Ta2V3Mn intermetallic (R-3m, rhombohedral) | r2SCAN | average atomic basin volume of tantalum from Bader analysis: 17.0 Å^3 | average atomic basin volume of vanadium from Bader analysis: 12.2 Å^3 | average atomic basin volume of manganese from Bader analysis: 15.8 Å^3
MnPd8Zn2 intermetallic (Immm, orthorhombic) | r2SCAN | average atomic basin volume of manganese from Bader analysis: 10.8 Å^3 | average atomic basin volume of palladium from Bader analysis: 16.6 Å^3 | average atomic basin volume of zinc from Bader analysis: 10.8 Å^3